Calculated properties

InGa₂N₂As (space group #156), neutral V_As, 24-atom host supercell, chemical potentials taken from the elemental phases; DFT-LDA; defect formation energy: 1.40 eV
Sr₃Ta₄O₁₂ (space group #204), neutral Bᵢ, 38-atom host supercell, chemical potentials taken from the elemental phases; DFT (PBEsol); defect formation energy: 3.85 eV
AgIn₂Te₃I (space group #1), neutral V_Te (next to 3 In), 28-atom host supercell, chemical potentials taken from the elemental phases; DFT (PBEsol); defect formation energy: 1.86 eV
YZnGa₅ (space group #123), neutral V_Zn, 28-atom host supercell, chemical potentials taken from the elemental phases; HSE06 hybrid DFT (remark: doubtful: it includes the strain energy of another functional's geometry); defect formation energy: -0.22 eV
Ag2Sn3Se8 (space group C2/m), neutral Ag vacancy, 26-atom cell, from the pure elements; r2SCAN meta-GGA (remark: doubtful: it includes the strain energy of another functional's geometry); defect formation energy: 1.01 eV
CsMg₃CdAs₃ (space group #25), neutral V_Cd, 32-atom host supercell, chemical potentials taken from the elemental phases; MACE-MPA-0 (machine-learned potential); defect formation energy: 0.68 eV
NbSnS₂Se₂ (space group #164), neutral V_Se, 24-atom host supercell, chemical potentials taken from the elemental phases; SevenNet-0 (machine-learned potential) (remark: doubtful: it includes the strain energy of another functional's geometry); defect formation energy: 1.76 eV
RhPd₃Ge₄ (space group #6), neutral Pdᵢ, 32-atom host supercell, chemical potentials taken from the elemental phases; r2SCAN meta-GGA; defect formation energy: 0.97 eV
CrAsSe (space group #29), neutral Se_Cr, 24-atom host supercell, chemical potentials taken from the elemental phases; MS0 (remark: doubtful: it includes the strain energy of another functional's geometry); defect formation energy: 2.78 eV
Ni2Si3 (space group P63/mmc), neutral Si vacancy (6-fold site), 40-atom cell, Si-rich; PET-OMat-S (machine-learned potential); defect formation energy: 2.19 eV
VCo₄Al₅ (space group #123), neutral Al_Co (site 1 of 2), 40-atom host supercell, chemical potentials taken from the elemental phases; HSE06 hybrid DFT (remark: doubtful: it includes the strain energy of another functional's geometry); defect formation energy: 1.86 eV
Mg₄IrCu (space group #123), neutral Mg_Cu, 24-atom host supercell, chemical potentials taken from the elemental phases; optB88-vdW (remark: doubtful: it includes the strain energy of another functional's geometry); defect formation energy: 0.84 eV